## Nb4CoP [P4/mcc], As substituting for P, 1 in 4
AM05 results
remark: doubtful: it includes the strain energy of another functional's geometry
substitution energy: 1.1 eV

## Ca2SrN2 [P-3m1]
PBEsol+D3 results
hole mass (harmonic mean over directions): 1.412 m_e

## InZnCu14 [P4/mmm], neutral Cu-site vacancy (site 4 of 5), 32-site supercell
DFT-PBEsol results
density of states within about 0.4 eV of the Fermi level: 0.306 states/eV per atom

## GaInAsSb(11-20) surface [P3m1], 6.5 Å thick layer
DFT-PBEsol results
surface energy: 0.5 J/m²

## InSc2N(10-10) surface [P63/mmc], 11.2 Å thick layer
DFT-r2SCAN results
work function: 3.2 eV

## InAuPd2 [P4/mmm], Cd at the Au position, sublattice concentration 1/8
DFT (LDA) results
density of states within about 0.4 eV of the Fermi level: 0.230 states/eV per atom

## AlAg2Ba [P63/mmc]
DFT-PBEsol results
density of states within about 0.2 eV of the Fermi level: 0.546 states/eV per atom
shear modulus (Hill average): 20.60 GPa
Young's modulus (Hill average): 53.83 GPa
elastic constant C11: 100.3 GPa
elastic constant C12: 36.01 GPa
elastic constant C13: 21.55 GPa

## LuYO3 [Pnma]
DFT-HSE06 results
theoretical band gap: 6.2 eV